Compound & Space group & Functional & Remark & ΔE$_f$ [eV per atom] \\
\hline
orthorhombic Fe$_2$AgS$_3$ & #64 & PET-OMat-S (machine-learned potential) & doubtful: it relaxed to a cell whose proportions differ from the given one's by over 8% & -0.32 \\